| Crystal | System | Theory | Remark | Result |
|---|---|---|---|---|
| additional F atom in a-Hf$_{41}$Si$_{11}$N$_{48}$ | in one cell, at the highest saddle of the easiest endless path, with nearby atoms Hf 2.12, Hf 2.12, Hf 2.20, N 2.40 Å away, without zero-point energy | PBEsol on rescaled r2SCAN geometries | not checked against measurements; for H in metallic glasses such barriers are mostly above the measured ones; a learned potential made the glass | activation energy of permeation (per atom, from F2 gas) -2.55 eV |
| (100) face of β-ZrF$_{4}$ | ligand transfer F* + Ga(CH3)3 → CH3* + GaF(CH3)2, which hands CH3 to a top Zr atom (originally bonded to 6 F), 1.54 nm² surface cell | RPBE//r2SCAN+rVV10 | not checked against measurements | energy of the most strongly bound state found (relative to the separated reactants) 0.36 eV; reaction energy (from the most strongly bound state found to the separated products) 0.80 eV |